Simulation summary

hybrid DFT (HSE06) run on O vacancy in low-density a-InGaZnO4 (density 4.75 g/cm³), averaged over sites (remark: a learned potential made the glass; not checked against measurements) finished: minimum one-hop energy barrier for vacancy migration, charge +2 = 0.68 eV
optB88-vdW//rev-vdW-DF2 run on H atom adsorbed on the Si-terminated (112) surface of tetragonal MoSi2 (remark: the same calculation in rev-vdW-DF2 missed its lab check) finished: ΔE_form, H2(g) reference = -0.54 eV
PBEsol + transition-state theory with r2SCAN vibrations run on PdAl (P213), 0.2 at.% excess Pd (remark: the same calculation in r2SCAN missed its lab check on diffusion in compounds) finished: activation energy for net-transport (not tracer) diffusion of Pd at 300 °C = 2.08 eV, log10 of the mass-transport (non-tracer) diffusion coefficient of Pd in cm²/s at 100 °C = -33.0, log10 of the mass-transport (non-tracer) diffusion coefficient of Pd in cm²/s at 300 °C = -23.2, log10 of the mass-transport (non-tracer) diffusion coefficient of Pd in cm²/s at 400 °C = -20.5
r2SCAN+rVV10 run on Cu (111), bare, reaction Ru(dmbd)(CO)3 → Ru(dmbd)(CO)2* + CO* (Ru(dmbd)(CO)3 = tricarbonyl(2,3-dimethylbutadiene)ruthenium) at a full inhibitor layer of ethanol (bound by EtOH → C2H5O* + ½ H2; 4.7 per nm²), 1.48 nm² surface unit cell (remark: not checked against measurements; the inhibitors move aside, over an unknown barrier) finished: energy of the adsorbed products relative to the separated reactants = 0.49 eV
r2SCAN with HSE06 band edges run on alpha-quartz SiO2 (P3_221, #154), N_i defect (remark: a lower state may be missing; such peaks were too low in GaN) finished: peak photon energy emitted if hole capture by the -1 charge state is radiative = 2.54 eV
r2SCAN on r2SCAN+rVV10 geometries run on bare (110)-oriented molybdenum surface, C atom (bonded to H and 2 N, and to 2 Mo of the surface) of intact adsorbed 1,2,4-triazole, surface concentration Γ = 0.89 nm⁻² finished: net Bader charge of the carbon atom in the ground state = 0.33 e, C Bader charge (core-hole state, incl. hole charge) = -0.54 e, increase in the adsorbate's Bader electron population with the core hole (an overestimate of the charge transfer) = 0.76
hybrid DFT (HSE06) run on monoclinic HfO2, F_i–F_O complex, charge +1, spin 1/2, on the O site with 3 Hf at a mean 2.08 Å, about C1 symmetry, nucleus: Hf with 7 O at 2.06 to 2.20 Å, 2.16 Å from the atom with the most spin (remark: a lower, rearranged state exists; the isotropic part lacks core polarization) finished: Hf-177 isotropic HFCC = -19.2 MHz, dipolar ¹⁷⁷Hf hyperfine coupling constant T (A∥ = a_iso + 2T) = -0.78 MHz
r2SCAN-D4//ωB97X-D3(BJ) run on gas-phase silylation Ir(acac)(CO)2 + SiH2Cl2 → Ir(SiHCl2)(CO)2 + Hacac, Hacac: acetylacetone (enol), acac: acetylacetonate (remark: not checked against measurements) finished: enthalpy change at 298 K from the separated reactants to the singlet activated complex of step 2 of 2 = 85.7 kJ/mol
a collision-limit estimate on PBE0-D3(BJ) run on gas-phase reaction PMe2(NEtMe) → PMe2 + NEtMe (remark: not checked against measurements) finished: upper-limit estimate of log10(k∞ / s⁻¹) at T = 200 °C = -10.2, upper-limit estimate of log10(k∞ / s⁻¹) at T = 300 °C = -5.0, upper-limit estimate of log10(k∞ / s⁻¹) at T = 400 °C = -1.3
transition-state theory on r2SCAN+rVV10 run on isolated Cu adatom on F-covered Si(111) (F bound 1:1 to the top-layer Si atoms) (remark: this method missed its lab check on barriers; the adatom is metastable, as it's lower once it enters or rearranges the surface; may depend on the cell and k-mesh; an idealized termination; only a scale, as the barrier is under 3 kT) finished: rate constant k_hop(25 °C) per path, easiest direction = 7.8e+11 s⁻¹, rate constant k_hop(100 °C) per path, easiest direction = 9.4e+11 s⁻¹, rate constant k_hop(250 °C) per path, easiest direction = 1.2e+12 s⁻¹, rate constant k_hop(400 °C) per path, easiest direction = 1.3e+12 s⁻¹
r2SCAN ΔSCF on r2SCAN+rVV10 geometries run on (2×2) phase of fcc-site O on Ir(111) at 1/4 ML coverage, surface O atom (bonded to 3 Ir, and to Ti of the adsorbate; 0.1 Å above the adsorbate-free surface's top heavy atom) beside intact adsorbed Ti(NMe2)4, surface concentration Γ = 0.98 nm⁻² (remark: its lab check passed, but had no case like this; partly dissociated, with a bond stretched by over 18%) finished: O 1s binding energy (referenced to the Fermi level, calibrated to one measured line) = 530.48 eV
HSE06 ΔSCF on r2SCAN geometries run on amorphous In-Ga-Zn-O (In:Ga:Zn = 2:1:2), O atom (neighbours Ga at 1.84 Å (which has 4 O), Ga at 1.90 Å (3 O), In at 2.10 Å (5 O); 2.87 Å from the defect) at an O vacancy holding one H (charge -1; as H on metal; the missing O was bonded to 2 Ga and 1 Zn; nearest metals Zn at 1.7 Å, Ga at 1.8 Å, Ga at 2.6 Å, Zn at 2.9 Å and In at 3.2 Å) (remark: not checked against measurements; a learned potential made the glass; it may ionize in a larger cell; metals trap two of the electrons, and in HSE06 such forms are almost never as stable as charge +1; includes a lasting rearrangement of the glass; without the cell's charged background, about 0.2 eV higher per unit of positive charge) finished: O 1s chemical shift in binding energy, referenced to the average of all O sites in the defect-free film = 0.13 eV
a collision-limit estimate on ωB97M(2)//PBE0-D3(BJ) run on gas-phase reaction RhCp(chd) → RhCp + chd, chd: 1,3-cyclohexadiene (remark: not checked against measurements) finished: upper-limit estimate of log10(k∞ / s⁻¹) at T = 200 °C = -21.0, upper-limit estimate of log10(k∞ / s⁻¹) at T = 300 °C = -13.8, upper-limit estimate of log10(k∞ / s⁻¹) at T = 400 °C = -8.8
ωB97M-V/SMD//B3LYP-D4 with no outer waters run on aqueous conversion of [In(C2H7NO)2(H2O)2]³⁺ (distorted octahedral, singlet, ligand bound by 2 alcohol OH and 2 amine N, protonated at coordinated alcohol O ×2) to [In(C2H7NO)2(H2O)3]³⁺ (octahedral, singlet, ligand bound by 1 alcohol OH and 2 amine N, protonated at alcohol O and coordinated alcohol O), balanced by liquid water; ligand, in any protonation state: ethanolamine (remark: not checked against measurements) finished: Gibbs energy change under standard-state conditions at 25 °C = 10.4 kJ/mol
DFT (r2SCAN) run on AlN (P6_3mc, #186), B4 structure, uniaxial strain εzz with z ⊥ (10-10), εxx = εyy = 0 finished: interatomic distance of the most elongated Al-N neighbor pair at 15% strain in tension = 2.109 Å, interatomic distance of the most elongated Al-N neighbor pair at 18% strain in tension = 2.201 Å, interatomic distance of the most elongated Al-N neighbor pair at 19.5% strain in tension = 2.257 Å, interatomic distance of the most elongated Al-N neighbor pair at 21% strain in tension = 2.339 Å
rev-vdW-DF2//r2SCAN+rVV10 run on Ru (0001), bare, reaction C4H10O3P* + H2O → BuPO3H2 + OH* at a full inhibitor layer of butylphosphonic acid (bound by BuPO3H2 → PC4H10O3* + ½ H2; 5.7 per nm²), 1.57 nm² surface unit cell (remark: r2SCAN+rVV10 missed its lab check on layers' densities and losses; other bonds change too) finished: energy of the adsorbed products relative to the separated reactants = 0.89 eV, ΔE, separated reactants → separated products = 1.11 eV, product desorption energy = 0.22 eV
r2SCAN-D4//PBE0-D3(BJ) run on gas-phase reaction Ag(thd) → Ag + thd, thd: 2,2,6,6-tetramethyl-3,5-heptanedionato (remark: not checked against measurements) finished: bond-breaking enthalpy at 298 K = 231.4 kJ/mol
rev-vdW-DF2 run on IrSi(011) surface step from Si2H6* + Cl* to SiH3SiH2* + HCl* (terminating layer Si, crystal axes b < a < c) (remark: this method missed its lab check) finished: reaction barrier referenced to the separately adsorbed reactants = 1.23 eV
ωB97X-D3(BJ) run on gaseous HfCp(NMe2)⁺, doublet, rearranged, cation of: (cyclopentadienyl)(dimethylamido)hafnium finished: Hirshfeld partial charge on hafnium = 0.71 e, Hirshfeld atomic spin population of hafnium = 0.87
r2SCAN+rVV10//rev-vdW-DF2 run on surface-bound CNH on PtSi (011) in the b < a < c axis setting, Si-terminated (remark: the same calculation in rev-vdW-DF2 missed its lab check) finished: ΔEf (vs. CH4(g), NH3(g), H2(g)) = 2.91 eV
DFT (r2SCAN) run on amorphous In-Ga oxide (In:Ga = 3:1), O atom (bonded to 4 In; to 3 In without the defect; 2.98 Å from the defect) at interstitial H (charge -1; as H on metal; nearest metals In at 1.8 Å, In at 1.9 Å, Ga at 3.1 Å, In at 3.2 Å and In at 3.4 Å) (remark: not checked against measurements; a learned potential made the glass; usually not the lowest form at this charge; includes a lasting rearrangement of the glass; without the cell's charged background, about 0.2 eV higher per unit of positive charge; with the core hole its sign may differ) finished: initial-state O 1s binding energy relative to the average for oxygen in the defect-free film = 0.43 eV, initial-state contribution to the O 1s binding energy shift, referenced to the same atom with no defect present = 0.64 eV
DFT (r2SCAN) run on ordered Hf0.5Zr0.5O2 (Pc, #7), N_i defect, ordered alloy, ground-state structure in each charge state (remark: the same atoms are lower as another defect; not checked against measurements) finished: (-3/-1) CTL above the VBM = 2.66 eV, pressure coefficient of ε(-1/-3) − EV = 21 meV/GPa, pressure coefficient of the energy separation from the (-1/-3) level up to the CBM = -8 meV/GPa
HSE06 ΔSCF on r2SCAN+rVV10 geometries run on hydroxylated (-111) face of monoclinic-phase ZrO2 bearing 4.5 bridging OH groups per square nanometer, C atom (bonded to 3 H and Si; one of 3 alike) of intact adsorbed SiMe3(NMe2), surface concentration Γ = 0.75 nm⁻² (remark: not checked against measurements; a bond of the surface opens) finished: C 1s core-electron binding energy (CEBE) relative to that of C with 3 H and one Si as bonded neighbours in the free Me3SiNMe2 molecule = -0.49 eV
r2SCAN+rVV10 run on Ca-Ti co-doped h-BN-like AlN (8.33% Ca, 8.33% Ti of cation sites), constrained to be planar, fully relaxed, single Al40Ca4Ti4N48 SQS finished: effective coordination number around N = 4.5, average bond distance of N to its bonded neighbors = 1.971 Å
r2SCAN-D4//ωB97X-D3(BJ) run on dissociative electron attachment to gas-phase ReO2F yielding O⁻ and ReOF (remark: not checked against measurements) finished: minimum energy thermochemically required for the reaction at 0 K = 5.65 eV
RPBE//rev-vdW-DF2 run on the reaction Ta(C2H5)(CH3)3Cl* → Ta(CH3)3Cl* + C2H5* on Al-terminated Al3Ta(110) finished: intrinsic activation energy of the surface step, from the adsorbed reactant = 0.33 eV
transition-state theory on PBEsol with r2SCAN+rVV10's prefactor run on a single Mo adatom on two layers of pseudomorphic Nb on W(110) (remark: not checked against measurements; the added element's arrangement is assumed) finished: rate constant k_hop(25 °C) per path, easiest direction = 6.5e+07 s⁻¹, rate constant k_hop(100 °C) per path, easiest direction = 5e+08 s⁻¹, rate constant k_hop(250 °C) per path, easiest direction = 5.1e+09 s⁻¹, rate constant k_hop(400 °C) per path, easiest direction = 1.8e+10 s⁻¹
r2SCAN+rVV10 run on bare RuAl(110), surface Ru atom (bonded to 6 Al and 4 Ru, and to S of the adsorbate; 0.1 Å above the adsorbate-free surface's top heavy atom; one of 2 alike) beside reacted COS (split into CO (on Ru) and S (on Al and Ru)), coverage 1.00 per nm² (remark: other products may be lower) finished: shortest Ru–Al bond = 2.53 Å, longest Ru–Al bond length = 2.70 Å, Ru-Ru bond length (min) = 2.88 Å, longest Ru–Ru bond = 3.06 Å, ruthenium–sulfur bond distance to the adsorbate = 2.26 Å
scalar-relativistic r2SCAN run on Ga–Pt pair (neutral atoms, isolated), lowest state found, E_int/Vnn, with Vnn the nuclear repulsion energy (remark: not checked against measurements; lacks spin-orbit coupling, which matters here) finished: ratio of the interatomic potential to the unscreened nuclear Coulomb repulsion at 1.6 Å = 0.000314, ratio of the interatomic potential to the unscreened nuclear Coulomb repulsion at 1.8 Å = -3.06e-05, ratio of the interatomic potential to the unscreened nuclear Coulomb repulsion at 2 Å = -0.000185
DFT (PBEsol) run on Sc3As2 (Pnma, #62), r2SCAN-relaxed structure, b < a < c finished: specific Sharvin conductance, (111) plane = 0.298 ×10¹⁵ S/m²
DFT (LDA) run on layered hexagonal (held flat) AlN with Zn on 4.17% of the cation sites and Si on 4.17% of the cation sites, stress-free, one quasi-random Al44Zn2Si2N48 cell (remark: not checked against measurements) finished: ΔE vs. wurtzite (B4) = 212.2 meV per formula unit
rev-vdW-DF2 with HSE06 band edges run on rock-salt MgO, Ti_i defect, μi = μi(pure element) for every species (remark: a lower state may be missing; an unsure finite-size correction; not checked against measurements) finished: ΔHf (EF = E_VBM + Eg/2) = 7.42 eV, stable charge state q at midgap EF = 3 e